Calculated properties

| Crystal | Space group | System | Method | Remark | Result |
|---|---|---|---|---|---|
| Nb2ReTe6 | C2/m, monoclinic | - | r2SCAN+D3(BJ) | - | density of electronic states g(E) within roughly 0.2 eV on either side of the Fermi level 0.340 states/eV per atom |
| Ta5NbC2As2 | Amm2, orthorhombic | - | PET-OMat-S (machine-learned potential) | - | E_form -0.5 eV atom⁻¹ |
| ilmenite CdSnO3 | R-3 | - | DFT (PBEsol) | doubtful | hole effective mass m_h* harmonically averaged over directions 2.575 m_0 |
| CaPdSe2O6 | C2/c, monoclinic | - | HSE06 hybrid DFT | - | ρ 4.435 g/cc; nearest-neighbor distance averaged over all atoms 1.802 Å; length of lattice vector a 7.995 Å; lattice parameter b 5.177 Å; c lattice constant 14.50 Å; β (conventional cell) 92.25 ° |
| NbV7C8 | P3m1, trigonal | - | PET-OMat-S (machine-learned potential) | without LO-TO splitting | top zone-centre optical mode 783 cm^-1 |
| Ga2B4N5As | P3m1 | - | OFR2 | - | density of electronic states g(E) within roughly 0.4 eV on either side of the Fermi level 0.128 states/eV per atom |
| AuRhO2 | R-3m, rhombohedral | - | DFT (PBEsol) | - | frequency of the lowest Γ-point optical mode (negative values denote imaginary frequencies) 107.1 cm^-1; strong-absorption onset (α = 10 μm⁻¹) 1.216 eV; optical reflectivity at a wavelength of 589 nm 39.24 %; index of refraction at 589 nm 3.064; imaginary refractive index (589 nm) 1.911; imaginary refractive index (193 nm) 1.307 |
| Th2NAsO | P2/m, monoclinic | - | r2SCAN+rVV10 | - | volume 20 Å3/atom |
| GaAl5As6 | Pmm2, orthorhombic | at 2 GPa | GW (G₀W₀@PBE) | - | calculated minimum direct band gap 1.900 eV |
| NbCoNiAl | F-43m | - | revTPSS | doubtful: the cell isn't fully relaxed | compression modulus 199 GPa |
| Mg2Hg4SSe5 | P3m1 | -3% biaxial strain in the (0001) plane | DFT (PBEsol) | - | strain energy 12.79 meV per atom; average in-plane stress (σ_xx + σ_yy)/2 (tensile > 0) -2.472 GPa |
| Sc2CoNiO6 | P21/c, monoclinic | - | HSE06 hybrid DFT | - | largest local magnetic moment (spin contribution) 0.884 Bohr magnetons |